1. the reaction NH3* + Br* → NH2* + HBr* on Si-terminated ZrSi2(021) (axes c < a < b): rev-vdW-DF2 TS N···H distance (bond cleavage) 1.70 Å, length of the forming H-Br bond in the transition state 1.53 Å, magnitude of the TS imaginary frequency with the slab atoms held fixed 281 1/cm, transition-state net Bader charge of the adsorbate -0.75 e, ZPE correction to the forward barrier -0.17 eV